Y₃CuAl₃Si₂ [P31m, No. 157], Cd atom occupying an Al lattice site, 1 in 9 by PBEsol → substitutional energy 0.4 eV